Formula; Symmetry; Theory; Second-order elastic constant C44 [GPa]; Second-order elastic constant C55 [GPa]; Second-order elastic constant C66 [GPa]; Second-order elastic constant C15 [GPa]; Second-order elastic constant C25 [GPa]; Second-order elastic constant C35 [GPa]
CeAsO4; P2_1/c; r2SCAN+U; 45.3; 40.8; 40.9; 2.5; -11.7; -9.2